Computed values

CdHgMg2Se4 (I-42m); an optimally tuned hybrid (PBE-based, with a spin-orbit correction); computed difference between the minimum direct gap and the fundamental gap with the optimally tuned hybrid functional: 0.00 eV
CdMg2Te3 (Cc); an optimally tuned hybrid (PBE-based, with a spin-orbit correction); computed difference between the minimum direct gap and the fundamental gap with the optimally tuned hybrid functional: 0.00 eV
hafnium oxide (P-3m1); an optimally tuned hybrid (PBE-based, with a spin-orbit correction); computed difference between the minimum direct gap and the fundamental gap with the optimally tuned hybrid functional: 0.33 eV
In4AsP3 (Amm2); an optimally tuned hybrid (PBE-based, with a spin-orbit correction); computed difference between the minimum direct gap and the fundamental gap with the optimally tuned hybrid functional: 0.00 eV
CuInSnS4 (Imma); an optimally tuned hybrid (PBE-based, with a spin-orbit correction); computed difference between the minimum direct gap and the fundamental gap with the optimally tuned hybrid functional: 0.17 eV
Al2InN3 (Cmc21); an optimally tuned hybrid (PBE-based, with a spin-orbit correction); computed difference between the minimum direct gap and the fundamental gap with the optimally tuned hybrid functional: 0.00 eV
barium zincate (P3121); an optimally tuned hybrid (PBE-based, with a spin-orbit correction); computed difference between the minimum direct gap and the fundamental gap with the optimally tuned hybrid functional: 0.02 eV
fergusonite yttrium niobate; an optimally tuned hybrid (PBE-based, with a spin-orbit correction); computed difference between the minimum direct gap and the fundamental gap with the optimally tuned hybrid functional: 0.13 eV